Calculations on the (001) surface of Li$_{3}$LaPt$_{2}$ intermetallic (#12) with r2SCAN yield a work function of 2.75 eV.

With r2SCANh, we obtain for lanthanum lutetium indium oxide (LaLu$_{6}$In$_{5}$O$_{18}$) (#8) a volume of 13.8 Å³/atom.

With r2SCAN+rVV10, we obtain for the (111) surface of Sb$_{3}$O$_{2}$F$_{5}$ (#13) a surface energy of 0.37 J/m2.

Calculations on the (20$\bar{2}$1) surface of ThNi$_{5}$ intermetallic (#191) with r2SCAN yield a surface energy of 2.12 J/m2.

With r2SCAN, we obtain for Hf3Zr2Al2Si2 (P21/c) a volume of 19.0 Å³/atom.

With r2SCAN+rVV10, against HSE06's band edges, we obtain for interstitial Co in InGa7Sb8 (F-43m) a defect's donor level, below the conduction-band bottom of 0.08 eV and a defect's deepest level, from the nearer band edge of 0.12 eV.

Calculations on Li$_{3}$Ni$_{2}$Al$_{4}$ intermetallic (#164) with r2SCAN yield a volume of 12.8 Å³/atom.

With PBEsol, we obtain for Zr4TaAl3 (I4/mcm) a volume of 19.3 Å³/atom.